Crystal; Space group; System; Method; Remark; γ_surf [J/m^2]
tetragonal Ba4Ga8Ge15; #121; (110) surface; r²SCAN; may be polar; 0.91
orthorhombic ZrGa2Si; #63; (041) surface; r²SCAN; -; 1.10
monoclinic double perovskite La2MgHfO6; -; (11-1) surface; r²SCAN; -; 1.38
cubic BaCuGe; #198; (210) surface; r2SCAN+rVV10; -; 0.90
monoclinic Ca9Bi2Te6; #14; (11-1) surface; r2SCAN+rVV10; -; 0.59
rhombohedral ZnNi4O8; #166; (01-12) surface; r²SCAN; -; 1.05
rhombohedral Ni3RhSe8; #148; (01-12) surface; r²SCAN; -; 0.52
cubic NaSr7Ge8O24; #221; (110) surface; r²SCAN; -; 1.16
monoclinic NbV5C3; #12; (10-1) surface; r²SCAN; -; 2.93
tetragonal CaNiGa; #129; (001) surface, treated as non-magnetic; PBEsol; -; 0.47
orthorhombic Mg15Hf16WN32; #25; (111) surface; r²SCAN; -; 2.80
trigonal Ti5Ta2Si2N10; #164; (0001) surface; PBEsol; -; 0.03
monoclinic LiAlHf2N4; #7; (121) surface; r²SCAN; may be polar; 1.85
CsCl-type TiRu; -; (310) surface; r²SCAN; -; 3.08
cubic BaB6; #221; (211) surface; r2SCAN+rVV10; -; 2.44
monoclinic Dy8Si8O27; #10; (210) surface; r²SCAN; perhaps lowered by a distortion; 1.30